In2AlP2Sb in Imm2 (+1.5% biaxial strain in the (100) plane) was studied in PET-OMAD-S (machine-learned potential), where its strain energy equals 4.172 meV/atom and its average in-plane normal stress (+ tensile, − compressive) equals 1.652 GPa.